Simulation summary

Within transition-state theory on r²SCAN+rVV10, tetrakis(dimethylamido)hafnium adsorbed on a full inhibitor layer of 2,2,6,6-tetramethyl-3,5-heptanedione (enol) (bound by Hthd → C11H19O2* + ½ H2; 1.3 per nm²), less one molecule per cell, on W (110), bare (supercell area of 1.48 nm²) (remark: not checked against measurements; with estimated vibrations) is found to have an Arrhenius activation energy for molecular desorption (250 °C) of 3.42 eV, a log10 of the attempt frequency for molecular desorption in s⁻¹ at 250 °C of 23.7, a lg(k_des/s⁻¹), molecular desorption, T = 150 °C of -17.1, a lg(k_des/s⁻¹), molecular desorption, T = 250 °C of -9.3 and a lg(k_des/s⁻¹), molecular desorption, T = 350 °C of -4.0.

Within transition-state theory on ωB97M-V//r²SCAN+rVV10, (ethylcyclopentadienyl)(pyrrolyl)ruthenium adsorbed on amorphous HfO2 with 6.7 OH/nm² (supercell area of 1.19 nm²) (remark: not checked against measurements; one patch of a glass that a learned potential made) is found to have an Arrhenius activation energy for molecular desorption (250 °C) of 1.91 eV, a lg(k_des/s⁻¹), molecular desorption, T = 150 °C of -4.2, a lg(k_des/s⁻¹), molecular desorption, T = 250 °C of 0.2, a lg(k_des/s⁻¹), molecular desorption, T = 350 °C of 3.2 and a lg(k_des/s⁻¹), molecular desorption, T = 450 °C of 5.3.

Within transition-state theory on optB88-vdW//r²SCAN+rVV10, (dimethylamino)trimethylsilane adsorbed on (111)-oriented TiN terminated by a full monolayer of fluorine instead of the next plane of nitrogen (supercell area of 0.93 nm²) (remark: not checked against measurements) is found to have an Arrhenius activation energy for molecular desorption (250 °C) of 0.54 eV, a lg(k_des/s⁻¹), molecular desorption, T = 150 °C of 10.3, a lg(k_des/s⁻¹), molecular desorption, T = 250 °C of 11.6, a lg(k_des/s⁻¹), molecular desorption, T = 350 °C of 12.4 and a lg(k_des/s⁻¹), molecular desorption, T = 450 °C of 12.9.

HfCl4 adsorbed on a full inhibitor layer of acetylacetone (enol) (bound by Hacac → C5H7O2* + ½ H2; 2.5 per nm²) on Ru (0001), bare (supercell area of 1.57 nm²) was studied in transition-state theory on rev-vdW-DF2//r²SCAN+rVV10 (remark: not checked against measurements; with estimated vibrations), where its Arrhenius activation energy for molecular desorption (250 °C) equals 0.93 eV, its lg(k_des/s⁻¹), molecular desorption, T = 150 °C equals 6.5, its lg(k_des/s⁻¹), molecular desorption, T = 250 °C equals 8.6 and its lg(k_des/s⁻¹), molecular desorption, T = 350 °C equals 10.1.

TiCl4 adsorbed on amorphous Al2O3 with 7.2 OH/nm² (supercell area of 1.11 nm²) was studied in transition-state theory on r²SCAN+rVV10 (remark: not checked against measurements; one patch of a glass that a learned potential made; the slab has a lower form), where its Arrhenius activation energy for molecular desorption (250 °C) equals 1.48 eV, its log10 of the attempt frequency for molecular desorption in s⁻¹ at 250 °C equals 17.8, its lg(k_des/s⁻¹), molecular desorption, T = 150 °C equals 0.1, its lg(k_des/s⁻¹), molecular desorption, T = 250 °C equals 3.5, its lg(k_des/s⁻¹), molecular desorption, T = 350 °C equals 5.8 and its lg(k_des/s⁻¹), molecular desorption, T = 450 °C equals 7.4.

Within transition-state theory on optB88-vdW//r²SCAN+rVV10, (ethylcyclopentadienyl)(pyrrolyl)ruthenium adsorbed on a full inhibitor layer of acetic acid (bound by AcOH + OH* → C2H3O2* + H2O; 0.7 per nm²) on methylated amorphous SiO2 (a model of SiOCH), with 2.8 Si-CH3 and 1.4 OH per nm² (1.45 nm² cell) (remark: not checked against measurements; one patch of a glass that a learned potential made; the slab may have a lower form; with estimated vibrations) is found to have an Arrhenius activation energy for molecular desorption (250 °C) of 0.74 eV, a lg(k_des/s⁻¹), molecular desorption, T = 150 °C of 9.1, a lg(k_des/s⁻¹), molecular desorption, T = 250 °C of 10.8 and a lg(k_des/s⁻¹), molecular desorption, T = 350 °C of 11.9.

HfCl4 adsorbed on a full inhibitor layer of hexafluoroacetylacetone (enol) (bound by Hhfac + NH2* → C5HO2F6* + NH3; 1.7 per nm²) on amorphous Si3N4 film surface with NH2 and NH site densities of 4.3 and 4.3 nm⁻², respectively (supercell area of 1.16 nm²) was studied in transition-state theory on r²SCAN+rVV10 (remark: not checked against measurements; one patch of a glass that a learned potential made; the slab has a lower form; with estimated vibrations), where its Arrhenius activation energy for molecular desorption (250 °C) equals 0.90 eV, its log10 of the attempt frequency for molecular desorption in s⁻¹ at 250 °C equals 18.8, its lg(k_des/s⁻¹), molecular desorption, T = 150 °C equals 8.0, its lg(k_des/s⁻¹), molecular desorption, T = 250 °C equals 10.1 and its lg(k_des/s⁻¹), molecular desorption, T = 350 °C equals 11.4.

MoOF4 adsorbed on a full inhibitor layer of acetylacetone (enol) (bound by Hacac → C5H7O2* + ½ H2; 3.3 per nm²), less one molecule per cell, on Mo (110), bare (supercell area of 1.54 nm²) was studied in transition-state theory on optB88-vdW//r²SCAN+rVV10 (remark: not checked against measurements; its electronic state is in doubt; with estimated vibrations), where its Arrhenius activation energy for molecular desorption (400 °C) equals 2.68 eV, its lg(k_des/s⁻¹), molecular desorption, T = 250 °C equals -8.6, its lg(k_des/s⁻¹), molecular desorption, T = 400 °C equals -2.8 and its lg(k_des/s⁻¹), molecular desorption, T = 550 °C equals 0.8.

Trimethoxy(propyl)silane adsorbed on OH-terminated a-MoO3 (4.1 OH/nm²) as a model for molybdenum native oxide (supercell area of 1.46 nm²) was studied in transition-state theory on optB88-vdW//r²SCAN+rVV10 (remark: not checked against measurements; one patch of a glass that a learned potential made), where its Arrhenius activation energy for molecular desorption (250 °C) equals 1.12 eV, its lg(k_des/s⁻¹), molecular desorption, T = 150 °C equals 6.3, its lg(k_des/s⁻¹), molecular desorption, T = 250 °C equals 8.9, its lg(k_des/s⁻¹), molecular desorption, T = 350 °C equals 10.6 and its lg(k_des/s⁻¹), molecular desorption, T = 450 °C equals 11.8.